Simulation summary

We ran PBEsol on As3Ga2In3Sb2 [Cm] and found that its energy of formation is -0.16 eV per atom.

When O8Ta3V [I-42m] is calculated with HSE06, the volume is 10.3 Å³ per atom.